According to DFT (LDA), IrNiSi2 [P4mm] has a lowest optical phonon at the zone centre (negative if imaginary) of 142.1 cm⁻¹.